Crystal, Symmetry, Case, Theory, Result
alpha-O, C2/m, initialized in the C2/m phase, rVV10, shear modulus (Hill average) 1.88 GPa; Young's modulus (Hill average) 5.04 GPa; largest spin moment on one atom 0.644 μB; Poisson's ratio (Hill average) 0.343
Ni6CoW, P4/mmm, -, EAM (force field), shear modulus (Hill average) 55.73 GPa; Young's modulus (Hill average) 152.8 GPa; elastic constant C11 217.6 GPa; elastic constant C12 203.0 GPa; elastic constant C13 176.8 GPa; elastic constant C33 224.8 GPa
NaLiCoS2, Cm, -, GGA-PBEsol, shear modulus (Hill average) 27.64 GPa; Young's modulus (Hill average) 68.81 GPa; highest zone-centre vibration of the computed cell 498.9 cm⁻¹; largest spin moment on one atom 1.870 μB; Poisson's ratio (Hill average) 0.245; longitudinal speed of sound in a polycrystal 5.161 km/s
TaCaNO2, P4/mmm, -, DFT-LDA, shear modulus (Hill average) 127.3 GPa; Young's modulus (Hill average) 321.6 GPa; elastic constant C11 491.5 GPa; elastic constant C12 89.08 GPa; elastic constant C13 98.53 GPa